Simulation summary

free-standing (110) slab of monoclinic (P21/c) HfO2 with 8 cation layers, at +1.5% biaxial strain, bare
functional: one-shot HSE06 on r2SCAN+rVV10 orbitals and geometries
remark: not checked against measurements
surface energy (mean of both faces, relative to the equally strained crystal): 1.47 J m⁻²
total energy referenced to the zero-strain bulk monoclinic phase (space group P21/c): 459.3 meV per cation
E_bulk(parent crystal, same strain) − E_bulk(monoclinic P21/c, unstrained): 11.6 meV per cation

slab model of the antipolar orthorhombic Pbca Hf0.5Zr0.5O2 (010) surface (free-standing, 5 cation layers), indexed on a 10.0 × 5.2 × 5.1 Å cell, Hf and Zr in alternate planes, bare
functional: r2SCAN on r2SCAN+rVV10 geometries
remark: not checked against measurements
surface energy (mean of both faces): 1.82 J m⁻²
relative energy ΔE referenced to monoclinic P21/c bulk: 617.4 meV per cation
relative energy of the parent bulk polymorph, referenced to bulk monoclinic P21/c: 40.9 meV per cation
vacuum-level difference ΔE_vac between the two sides (absolute value): 0.88 eV

free-standing (001) slab of monoclinic (P21/c) ZrO2 with 6 cation layers, with 1 H2O taken up on each face per 27 Å² cell
functional: one-shot HSE06 on r2SCAN+rVV10 orbitals and geometries
remark: the same calculation in r2SCAN+rVV10 missed its lab check
surface energy (mean of both faces, relative to the crystal and free H2O at 0 K): 0.41 J m⁻²
average adsorption energy E_ads per H2O molecule, referenced to the clean slab (negative if favourable): -1.792 eV